formula; symmetry; case; functional; remark; defect formation enthalpy ΔH_f [eV]
rhombohedral AgCu3O2; R-3m; neutral antisite silver on the copper sublattice (Ag_Cu), 24-atom supercell, referenced to the pure elements; revPBE+D3(BJ); doubtful: it includes the strain energy of another functional's geometry; 0.43
SnSi3O8; C2; neutral O vacancy (site 4 of 4), 24-atom cell, from the pure elements; PBE+D3; doubtful: it includes the strain energy of another functional's geometry; 3.35